Compound, Space group, Case, Functional, Seebeck coefficient at 900 K (doping 1e+18 per cm³) [μV/K], Seebeck coefficient at 900 K (doping 1e+19 per cm³) [μV/K], Seebeck coefficient at 900 K (doping 1e+20 per cm³) [μV/K], Seebeck coefficient at 900 K (doping 1e+21 per cm³) [μV/K]
PbBi6O4(PO4)4, P-1, electrons, r2SCAN+SOC, -717, -519, -321, -125